We ran rev-vdW-DF2 on KRhSe2 (R3m) and found that its electron effective mass is 0.33 electron masses.